At the PBEsol+D3 level, monoclinic CaGaLiN₂ (010) (P2₁/c, monoclinic) (10.3 Å thick film) shows an E_vac − E_CBM of 1.88 eV.
According to PET-MAD-S 1.6 (machine-learned potential), orthorhombic Ag₄Cu (001) (Cmcm, orthorhombic) (6.0 Å thick film) has a specific surface energy of 1.10 J m-2.
At the SCAN+rVV10 level, monoclinic Mg₆S₅Se (C2/m, monoclinic) shows a hole eff. mass (directional harmonic avg.) of 0.507 m_0.
At the DFT-LDA level, rhombohedral yttrium(III) selenide (0001) (R-3c, rhombohedral) (9.6 Å thick film) (remark: doubtful: it includes the strain energy of another functional's geometry) shows a specific surface energy of 0.20 J m-2.
According to HISS, a neutral O vacancy defect (VO) (6-fold site) in a sheet of Cd₂H₂O₃ (28-atom supercell) has a calculated width of the largest electronic gap close to EF of 1.286 eV and a calculated gap between the highest occupied and lowest unoccupied levels of 1.286 eV.
According to DFT (r2SCAN), orthorhombic copper indium sulfide (010) (Pna2₁, orthorhombic) (15.5 Å thick film) has an E_vac − E_CBM of 4.41 eV. Experimentally, CuInS2 (chalcopyrite, I-42d) has an electron affinity of 4.04 eV.
At the DFT (PBEsol) level, Ni substituting for Al in β-Al2TiO5 (Cmcm) (12.5% Ni) (remark: doubtful) shows a calculated width of the largest electronic gap close to EF of 0.803 eV.
At the r2SCAN+D4 level, an ultrathin sheet of monoclinic ordered GaSe₀.₇₅S₀.₂₅ (Cm, monoclinic) (1 ML) (remark: doubtful) shows an E_vac − E_CBM of 3.64 eV.
At the r2SCAN+rVV10 level, Rh substituting for Ti in Ti3Ni4 (R-3) (1 in 12) shows a substitution energy E_sub of 0.42 eV.
At the DFT (r2SCAN) level, the (001) surface of Au3O4 (P21/c) (8.1 Å film) shows an average nearest-neighbor distance ⟨dNN⟩ of 1.984 Å, a height difference between the highest and lowest nuclei in the film of 7.661 Å and a shortest interatomic distance d_min of 1.934 Å.
At the hybrid DFT (HSE06) level, Ta3NbW4 (Pmmm) shows a mean density of states in a window of roughly ±0.4 eV centred on EF of 0.646 states/eV per atom.
According to HSE12s, Br substituting for F (2-fold site) in FeAg3F7 (Cmmm) (3.57% Br) (remark: not the ground state) has a total magnetization of the cell of 16 Bohr magnetons and a largest on-site spin moment of 4.344 Bohr magnetons.